In5As4Sb (Imm2, #44)
functional: r²SCAN
formation energy: -0.35 eV/atom

Co6Mn4SiGe (Amm2, #38)
functional: PBEsol+DMFT
largest lasting moment of a d shell in the paramagnet: 3.509 μB
largest instantaneous moment of a d shell: 3.676 μB